Calculated properties

compound, symmetry, case, functional, electron affinity [eV]
CdSiPAs, Cc, "(010) surface, 12.2 Å film", HISS, 4.12